We ran LDA on PdCuAg3Au3 in C2 (remark: doubtful: it includes the strain energy of another functional's geometry) and found that its energy of mixing ΔE_mix (reference states: PdCuAu6 and PdCuAg6, both in space group I4/mmm) is -33.33 meV atom⁻¹.